First-principles data

Formula	System	Theory	Remark	Mn solute magnetic moment [μ_B]
Mn substituting for Al at the Σ5 (210)[001] symmetric tilt grain boundary in CsCl-type RuAl	0.84 solute atoms per nm²	DFT (PBEsol)	-	2.61
Mn on the Ni site at the (101) twin boundary in MnP-type NiSi	GB solute coverage = 0.99 atoms nm⁻²	DFT-LDA	a lower structure may exist; the solute's site lies off the boundary plane	2.68
fcc Ir Σ9 (114)[1$\bar{1}$0] symmetrical tilt grain boundary containing Mn	substitutional (Ir replaced), solute loading 0.8 atoms per nm²	DFT-LDA	a lower structure may exist	3.18